We ran HSE12 on Al3GaPNAs2 (space group No. 8) and found that its GaAl3N2As2–GaAl3P2As2 mixing energy (Cmm2 endmembers as reference) is 27.08 meV/atom.